Q: What does r2SCAN meta-GGA give for MgNiSn3 in C2/m, No. 12?
A: The absorption of a small sphere in water (400 to 700 nm) is 12 μm²/μm³ and the absorption of a small sphere in water (700 to 1350 nm) is 3.2 μm²/μm³.

Q: What does r2SCAN meta-GGA give for Nb14SnSb in Cmmm?
A: The absorption of a small sphere in water (400 to 700 nm) is 12 μm²/μm³ and the absorption of a small sphere in water (700 to 1350 nm) is 3.6 μm²/μm³.

Task: estimate the r2SCAN meta-GGA result for CuAu6Zn2 in C2/m, No. 12.
Answer: absorption of a small sphere in water (400 to 700 nm) 27 μm²/μm³ and absorption of a small sphere in water (700 to 1350 nm) 1.3 μm²/μm³

Task: estimate the r2SCAN meta-GGA result for PtAg3 in C2/m.
Answer: absorption of a small sphere in water (400 to 700 nm) 22 μm²/μm³ and absorption of a small sphere in water (700 to 1350 nm) 5.5 μm²/μm³